Simulation summary

reaction SiH3SiH2* → SiH3* + SiH2* on Si/Ti-terminated C54-TiSi2(131) (axes a < b < c)
functional: rev-vdW-DF2
Si-Si distance in the transition state (breaking bond): 3.02 Å
magnitude of the transition state's imaginary frequency (rigid slab): 105 cm-1
net Bader charge on the adsorbate in the transition state: -0.84 e
zero-point correction to the forward barrier: -0.01 eV

H2SO4-assisted hydrolysis of the Si–N bond in the silicon nitride cluster model Si(NHSiH3)3-NH2 in aqueous solution, 3 additional explicit water molecules, 1 M preassociated etchant, associative pathway
functional: ωB97M-V/SMD//B3LYP-D4
remark: this method missed its lab check; the change with temperature is unreliable; ωB97M-V's Si-N barriers are far below those from measured etch rates
Gibbs energy barrier at 80 °C (largest rise from the reactants or any minimum reached first): 36.7 kJ/mol
log10 of the Eyring rate per bond in s⁻¹ (80 °C, 1 mol/L of preassociated etchant): 7.4
Gibbs energy barrier at 160 °C (largest rise from the reactants or any minimum reached first): 39.6 kJ/mol
log10 of the Eyring rate per bond in s⁻¹ (160 °C, 1 mol/L of preassociated etchant): 8.2

Al(N(CH3)2)I adsorbed on Al-terminated γ-TiAl(110)
functional: optB88-vdW//rev-vdW-DF2
remark: the same calculation in rev-vdW-DF2 missed its lab check
formation energy (against Al(s), CH4(g), NH3(g), HI(g) and H2(g)): -1.70 eV

(0001) facet of Zr
functional: r²SCAN+rVV10
remark: the slab's magnetism may be an artefact
work function: 4.06 eV

gas-phase formation of Ga(SiHCl2)F2 and HF from GaF3 and SiH2Cl2 by silylation
functional: CCSD(T)//ωB97X-D3(BJ)
remark: not checked against measurements; its basis overbinds saddles with such heavy atoms, so the barrier is probably too low
activation enthalpy at 298 K (from separated reactants, singlet path): 141.3 kJ/mol

fcc Cu Σ11 (113)[1-10] symmetric tilt GB with Co at the boundary, solute in place of Cu, solute density per area 1.18 nm⁻²
functional: PBEsol + Landauer transport
remark: the same calculation in r2SCAN missed its lab check on pure metals' clean boundaries; the solute hardly binds there; the solute's site lies off the boundary plane; the functionals differ widely on the added resistance; what a magnetic solute adds depends strongly on the functional; may not be converged
specific resistance of one spin channel alone (spin up): 0.144 fΩ m²
specific resistance of one spin channel alone (spin down): 0.552 fΩ m²

(101)-oriented α-cristobalite SiO2 with a single-silanol surface concentration of 4.9 × 10¹⁴ cm⁻², O atom (in Cl3H3HfO4Ta; bonded to H and Ta) of the adsorbed product of the step Ta-O-H* + HfCl4 → Ta-O-HfCl3* + HCl (earlier: TaCl5 binds at O-H and loses Cl as HCl, then H2O replaces the grafted group's Cl with OH, releasing HCl (four times)), adsorbed at an areal density of 0.61/nm²
functional: r²SCAN on r²SCAN+rVV10 geometries
remark: the product may have lower forms
Bader charge of O (ground state): -1.19 e
Bader charge of O (with the core hole, counting its charge): -0.86 e
adsorbate's gain of Bader electrons with the core hole (which overstates the charge transfer): 0.15

Ni substituting for Si at the coincidence interface of Si-terminated NiSi2(111) with Ti-terminated TiN(111), substituting for Si 1.0 Å from the interface plane, one antisite atom per 0.88 nm², matched at 7:12 surface cells, rotated by 10.9°, TiN strained by -2.8% and -2.8%
functional: r²SCAN
remark: not checked against measurements; an idealized interface, with no sites tried inside the TiN
segregation energy from a substitutional site in bulk NiSi2 (negative if bound): 0.72 eV

4H-SiC(0001), with one H on each top Si atom, after adsorbing 2.0 O per nm², reaction O(g) → O(surface), simulation cell with a 0.98 nm² cross-section parallel to the surface
functional: r²SCAN+rVV10
remark: this method missed its lab check on metals; a rebuilt layer, which a real surface needn't reach; on the hexagonally stacked one of this polytype's two terraces
mean reaction energy (from zero up to this coverage): -6.38 eV

orthorhombic Pca2_1 HfO2 with Al and Y on 6.25% and 6.25% of the cation sites and compensating V_O on 3.12% of the O sites, zero pressure, single Hf28Al2Y2O62 SQS realization, uniform (no nucleation or domain walls) switching via Pbcm with through-plane O displacement past the cations
functional: GGA-PBEsol
remark: not checked against measurements; the polar phase is strongly distorted
switching barrier: 157.3 meV per formula unit
energy of the reversed state relative to the start, with the dopants left in place: 17.9 meV per formula unit
spontaneous polarization (half the charge switched along c): 83.9 μC/cm²

amorphous 4:2:3 indium-gallium-zinc oxide, In atom (bonded to 5 O; 3.64 Å from the defect) at an O vacancy holding one H (charge -1; as H on metal; the missing O was bonded to 3 In; nearest metals In at 1.4 Å, In at 2.1 Å, In at 2.3 Å, Zn at 2.9 Å and Zn at 3.3 Å)
functional: LAK on r²SCAN geometries
remark: such values missed their lab check, which had only other elements; a learned potential made the glass; it may ionize in a larger cell; metals trap two of the electrons, and in HSE06 such forms are almost never as stable as charge +1
quadrupole coupling C_Q of ¹¹⁵In: -162 MHz

dissociative electron attachment to gas-phase SnH2Br2 yielding H⁻ and SnHBr2
functional: ωB97M-V//ωB97X-D3(BJ)
remark: not checked against measurements
thermochemical threshold energy at 0 K: 2.22 eV